Q: What does r2SCAN+SOC give for TaPt<sub>2</sub>(001) (I4/mmm) (slab thickness = 12.6 Å)?
A: The surface energy is 2.46 J/m².

Q: What does PET-MAD-S 1.6 (machine-learned potential) give for MgGa(110) (Cmcm) (slab thickness = 11.0 Å)?
A: The surface energy is 0.79 J/m².

Q: What does BEEF-vdW give for the (100) surface of Ag4ZnIn2 (C2/m) (17.4 Å film)?
A: The surface energy is 0.58 J/m².

Q: What does PET-MAD-S 1.6 (machine-learned potential) give for Y<sub>5</sub>TiN<sub>6</sub>(010) (C2/m) (slab thickness = 15.1 Å)?
A: The surface energy is 1.91 J/m².

Task: estimate the HSE12 result for Co<sub>2</sub>Al<sub>3</sub>(10-11) (R-3m) (slab thickness = 7.1 Å) (remark: doubtful: it includes the strain energy of another functional's geometry).
Answer: surface energy 1.33 J/m²

Q: What does HSE06 give for the (100) surface of YTaO4 (Pmn21) (3.5 Å film)?
A: The surface energy is 0.68 J/m².

Task: estimate the PBEsol result for CoPdP(100) (P4/nmm) (slab thickness = 7.1 Å).
Answer: surface energy 1.90 J/m²

Task: estimate the PBEsol result for the (11-20) surface of Ni3CuAl3 (R3m) (6.7 Å film).
Answer: surface energy 1.57 J/m²